DFT results

Crystal & Space group & Functional & Result \\
\hline
Hg2PoSe & I-42d & HSE06 with spin-orbit coupling & E_inv (HSE06, negative for inverted bands) -1.50 eV \\
monoclinic AgAuS2 & C2/m, #12 & HSE06 with spin-orbit coupling & E_inv (HSE06, negative for inverted bands) 1.86 eV; E_g (HSE06+SOC) 0.27 eV; HSE06 topological band gap 0.00 eV \\